Within DFT (PBEsol), As substituting for N in Ti4BN2 (Cmcm) (1 in 12) is found to have a substitution energy of 5.2 eV.
Within PET-MAD-S 1.6 (machine-learned potential), a gallium-on-tin substitution (Ga_{Sn}) in CaZnSn (F-43m) (1/8 substitution) is found to have a substitution energy of 0.9 eV.
A selenium-on-antimony substitution (Se_{Sb}) in LiMnSb (P4/nmm) (1/8 substitution) was studied in hybrid DFT (HSE06) (remark: doubtful: it includes the strain energy of another functional's geometry), where its substitution energy equals -0.2 eV.
Ag substituting for Cu in Mg4AuCu (I422) (1 in 4) was studied in hybrid DFT (HSE06) (remark: doubtful: it includes the strain energy of another functional's geometry), where its substitution energy equals -0.1 eV.
An antimony-on-copper substitution (Sb_{Cu}) in LaCuO3 (R-3c) (1/8 substitution) was studied in hybrid DFT (HSE06) (remark: doubtful: it includes the strain energy of another functional's geometry), where its substitution energy equals -5.0 eV.
Hg substituting for Na in Cs2NaLi3As2 (Pm) (1 in 4) was studied in SevenNet-0 (machine-learned potential), where its substitution energy equals -0.2 eV.
Magnesium at a substitutional site (Mg_{S}) (site 1 of 2) in S (P32) (1/27 substitution) was studied in PET-OMat-S+D3(BJ) (machine-learned potential), where its substitution energy equals -1.1 eV.
A rhenium-on-iron substitution (Re_{Fe}) in K2FeC4O4 (Fddd) (1/4 substitution) was studied in mBEEF (remark: doubtful: it includes the strain energy of another functional's geometry), where its substitution energy equals 1.7 eV.
Within hybrid DFT (HSE06), a fluorine-on-oxygen substitution (F_{O}) (next to 2 Ru) in Ca2Ru2O7 (I41/amd) (1/28 substitution) (remark: doubtful: the cell isn't fully relaxed) is found to have a substitution energy of -2.6 eV.
Within DFT (PBEsol), Cr substituting for Si in Cu2HgSiS4 (Pmn21) (1 in 4) is found to have a substitution energy of 0.8 eV.
Within r2SCAN-L, a zirconium-on-vanadium substitution (Zr_{V}) (12-fold site) in V5Se4 (I4/m) (1/15 substitution) (remark: doubtful: it includes the strain energy of another functional's geometry) is found to have a substitution energy of 0.3 eV.
A cobalt-on-aluminum substitution (Co_{Al}) in MnAl (Pm-3m) (1/16 substitution) was studied in r2SCAN+rVV10, where its substitution energy equals -0.1 eV.